DFT results

Q: What does ωB97M-V/SMD//B3LYP-D4 give for HCl-mediated Ge–O bond scission in the GeO model cluster Ge(OH)-OGeOH in water (3 further explicit waters, etchant at 1 mol/L, its parts already together, associative path) (remark: this method missed its lab check; no saddle was found, so a constrained structure stands in for it)?
A: The electronic energy of transition state 1 (germanium–oxygen bond formation) referenced to the infinitely separated reactants is -46.0 kJ/mol.

Task: estimate the LAK ΔSCF on r2SCAN geometries result for the nearest metal to an H on metal at an O vacancy holding two H (charge 0) in amorphous oxide with a metal composition of In:Ga:Zn = 3:2:1 (remark: not checked against measurements; a learned potential made the glass).
Answer: mean In 3d core-level binding-energy shift over 6 In sites (relative to the In mean in the defect-free film) -0.08 eV, lowest In 3d binding energy shift among 6 In sites with respect to the In average in the defect-free film -0.78 eV, In 3d core-level binding energy shift relative to the In average in the defect-free film (maximum over 6 sites where the atom is In) 0.65 eV and 1σ spread of the In 3d core-level binding-energy shift over 6 sites where that atom is In 0.48 eV

Task: estimate the HSE06 on r2SCAN geometries result for an O atom (bonded to 3 Ga; 2.21 Å from the defect) at an O vacancy holding two H (charge +2; as one H on metal and a hydroxyl; the missing O was bonded to 3 Ga; nearest metals Ga at 1.8 Å, Ga at 1.9 Å, Ga at 2.3 Å, Ga at 3.0 Å and Ga at 3.7 Å) in Ga2O3 in the amorphous phase (remark: such values missed their lab check; a learned potential made the glass; the sign means little, as η is near 1).
Answer: C_Q (e²qQ/h) of ¹⁷O -4.74 MHz

Task: estimate the PBEsol ΔSCF on r2SCAN+rVV10 geometries result for an F atom (in C4F4; bonded to C, and to Zr of the surface) of reacted hexafluorobutadiene (split into C4F4 (on O and Zr) and 2 × F (on Zr)) on clean (-111)-oriented monoclinic ZrO2 surface (coverage 0.75 per nm²) (remark: not checked against measurements; other products may be lower).
Answer: EB(F 1s) minus EB of F bonded to C in gaseous C4F6 (F–C 1.31 Å) -3.20 eV

Q: What does RPBE ΔSCF on r2SCAN+rVV10 geometries give for a Cl atom (bonded to Ti of the surface; Cl-surface Ti 2.26 Å; one of 2 alike) of reacted GeCl4 (split into Ge (on Si) and 4 × Cl (on Ti)) on bare C54-phase TiSi2(001) (coverage 0.64 per nm²) (remark: not checked against measurements; the thin slab distorts; the surface is metastable, as it has a lower form; other products may be lower)?
A: The BE(Cl 2p3/2) + Φ(adsorbate-free surface) − BE(Cl 2p3/2, Cl bonded to Ge in GeCl4 gas) is -4.79 eV.

Task: estimate the rev-vdW-DF2 result for CO2 adsorbed on the Mo(321) surface precovered with 9.0 × 10^14 CO/cm² (1.11 nm² cell) (remark: the layer rearranges into a higher form than its reference, and a lower one may exist; the layer has a lower arrangement that the search missed; the search may have missed a lower arrangement of the layer).
Answer: closest O(ads)–Mo(surf) contact 2.11 Å, closest C(ads)–Mo(surf) contact 2.13 Å and maximum O–C bond distance in the adsorbate 1.34 Å

Task: estimate the r2SCAN+rVV10 result for the band of the symmetric W-F stretch of F bonded to Ru and W (one mode per cell) at the reacting site before the step WF4* → WF3* + F* (earlier: WF6 dissociates at its bond to F, then the fragment gives F to the face) on bare Ru(0001) (1.0 nm² cell) (remark: such values missed their lab check in r2SCAN+rVV10).
Answer: harmonic vibrational wavenumber ν̃ 553 cm-1

Task: estimate the ωB97X-D3(BJ) result for the transition state of the gas-phase abstraction Hf(N(CH3)2)3Cp + CH3 → Hf(CH3NCH2)(N(CH3)2)2Cp + CH4 (doublet path).
Answer: magnitude of the imaginary wavenumber 1306 cm-1, q_Hirshfeld (first reactant fragment) 0.07 e and integrated spin density on the atoms of reactant 1 0.43

Q: What does optB86b-vdW on r2SCAN geometries give for vacancy-assisted Bi migration in NbSi2 (#180) (on Si's site, paired with a vacancy of Si) (remark: the same calculation in r2SCAN missed its lab check)?
A: The Ea for diffusion at constant cv is 0.40 eV.

Task: estimate the r2SCAN+rVV10 result for the etch step *TiF3 + HF(g) → *TiF3-F + H (on 1 O), where F is shared with Ti, Sr and Sr (HF splitting its H-F bond; once the site has reacted with 3 HF) on bare tetragonal SrTiO3(001), TiO2-ended (1.21 nm² cell) (remark: not checked against measurements; other bonds change too; the product isn't quite the equation's).
Answer: ΔE from the separated reactants to the product -1.67 eV

Q: What does HSE06 ΔSCF on r2SCAN+rVV10 geometries give for a surface In atom (bonded to 5 O, and to F of the adsorbate; 1.4 Å below the adsorbate-free surface's top heavy atom; one of 2 alike) beside reacted MoF6 (split into F5MoO (with O from the slab, on In) and F (on In)) on bixbyite-phase In2O3(111) after hydroxylation, with 3.4 OH/nm² in bridging positions (coverage 0.56 per nm²) (remark: its lab check passed, but had no case like this; its calibration, in a metal, may not carry over; other products may be lower)?
A: The In 3d5/2 BE (vs. E_vac of the adsorbate-free surface, one-point calibration to experiment) is 448.82 eV.

Q: What does ωB97X-D3(BJ) give for gas-phase ligand exchange between WH2(O)Cl2 and SiH4 to form WH3(O)Cl and SiH3Cl?
A: The W-H bond length in the first product (bond formed by the reaction) is 1.69 Å, the BO_Mayer(W–H) of the new bond in product 1 is 0.95, the Hirshfeld stockholder charge on the first product's tungsten atom is 0.56 e, the new Si–Cl bond length in the second product is 2.05 Å, the Mayer bond index for the Si-Cl bond formed in the second product is 1.13 and the Si Hirshfeld charge (product 2) is 0.34 e.